Calculated properties

We ran HSE06 on r2SCAN geometries on an O atom (bonded to 2 Ga and 1 Zn; to 1 In, 1 Ga and 1 Zn without the defect; 1.89 Å from the defect) at an O vacancy (charge +2; the missing O was bonded to 2 Ga and 1 Zn; nearest metals Ga at 2.2 Å, Zn at 2.3 Å, Ga at 2.6 Å, Zn at 3.0 Å and Ga at 3.3 Å) in reduced-density amorphous InGaZnO₄ (ρ = 5.24 g cm⁻³) (remark: such values missed their lab check; a learned potential made the glass; the structure isn't a minimum in HSE06; includes a lasting rearrangement of the glass) and found that its ¹⁷O NMR quadrupolar coupling parameter C_Q is 5.49 MHz.